compound, case, method, remark, computed mean energy of the in-gap dopant band (VBM = 0) [eV], "computed bottom of the impurity band in the band gap, measured from the valence band maximum [eV]", computed in-gap impurity band maximum above the valence band edge [eV], occupancy of the in-gap impurity band [%], Sn character of the in-gap impurity band [%], degree of localisation of the in-gap impurity band on the atoms neighbouring Sn [%]
ZnO (P63mc) with Sn on 6.25% of the Zn sites (2.6×10²¹ cm⁻³), "periodic array of neutral dopants, at the undoped r2SCAN lattice, no spin-orbit coupling", r²SCAN, not checked against measurements, 1.16, 0.27, 1.42, 100, 25, 50